Calculated properties

We ran SevenNet-0 (machine-learned potential) on Ti4Co3 (P6_3/m) and found that its V/N is 13.8 Å^3/atom.

We ran r²SCAN+SOC on Cu2GeSTe2 (Cm) and found that its calculated band gap is 0.00 eV.

We ran PBEsol on a neutral As monovacancy (V_As) (next to 3 Rh and 6 Zr) in ZrRhAs (P31m) (27-atom cell, from the pure elements) and found that its formation energy E_f is 4.04 eV.

We ran HSE06 on AgCuBiO4 (Imma) and found that its electronic DOS in a window of about ±0.4 eV centered on the Fermi energy is 0.155 states/eV per atom, its near-EF spin polarization is 14.26 % and its maximum site-projected spin moment is 0.731 μ_B.

When Nb16CuPt (Cmmm) is calculated with r2SCAN, the electronic DOS in a window of about ±0.4 eV centered on the Fermi energy is 0.942 states/eV per atom and the energy relative to the composition-weighted average of Nb8Pt and Nb8Cu in their Fmmm forms is 1.017 meV atom⁻¹.

We ran BEEF-vdW on 1T-VS2 (remark: doubtful: it relaxed to a cell whose proportions differ from the given one's by over 8%) and found that its electronic DOS in a window of about ±0.4 eV centered on the Fermi energy is 0.579 states/eV per atom, its near-EF spin polarization is 10.87 % and its maximum site-projected spin moment is 0.664 μ_B.

We ran r2SCAN on an As-for-S substitution (As_S) (next to 2 Au) in LaAuS2 (Pc) (1 in 16) (remark: doubtful: this method may have relaxed the cell to another structure than the given one) and found that its substitutional energy is 1.84 eV.

We ran PBEsol on the (11-20) facet of Na4CdAs2 (R-3m) (12.8 Å film) and found that its ionization potential (IP) is 3.65 eV.

We ran r²SCAN+D3(BJ) on a Te-for-In substitution (Te_In) in beta-InSe (1 in 16) and found that its cell parameter a is 4.029 angstrom, its length of lattice vector c is 17.08 angstrom, its ⟨d⟩ from the doped site to its 4 NNs is 3.007 angstrom and its change in cell volume per atom is 0.816 %.

When Co2PtNi2Al5 (P4/mmm) is calculated with PBEsol, the electronic DOS in a window of about ±0.2 eV centered on the Fermi energy is 0.454 states/eV per atom.

When the (100) facet of orthorhombic perovskite ZnGeO3 (5.1 Å film) is calculated with PBEsol, the surface energy σ is 1.03 J m⁻².

When a Se-for-O substitution (Se_O) in SrCu2O2 (I4_1/amd) (1 in 20) is calculated with r2SCAN, the substitutional energy is 2.40 eV.